First-principles data

Within DD-RSH-CAM, tetragonal CaSnO$_2$S (No. 99) is found to have a computed band gap of 2.3 eV.

Within WC, rhombohedral Sr-Pd-Pt-Ag compound SrPd$_3$PtAg (No. 160) is found to have a density of states within about 0.4 eV of the Fermi level of 0.620 states/eV per atom.

Within r²SCAN, monoclinic Ag1 Al4 Co4 Ru1 (P2/m, No. 10) is found to have a net moment of 0.7 μB/atom.

Cu2CdSiSeTe3 (Cm) was studied in PBEsol, where its bulk modulus equals 59 GPa.

trigonal Ba-Al-Au compound Ba$_2$AlAu (No. 156) was studied in HSE06 (remark: doubtful: it includes the strain energy of another functional's geometry), where its energy of formation equals -0.3 eV/atom.

tetragonal SrRhGe$_3$ (strontium rhodium germanide) (No. 107) (pressurized to 10 GPa) was studied in PBEsol, where its lowest optical phonon at the zone centre (negative if imaginary) equals 109.7 cm⁻¹.

NiCuGa (Amm2) was studied in AM05, where its volume equals 14 Å³/atom.

Within HSE06+D3(BJ), trigonal ZrTiSe$_2$Te$_2$ (No. 156) (uniaxially strained by -0.5% along [11$\bar{2}$0]) is found to have a density of states within about 0.2 eV of the Fermi level of 0.211 states/eV per atom, an energy relative to the unstrained cell of 0.191 meV/atom and a uniaxial stress, positive in tension of -0.496 GPa.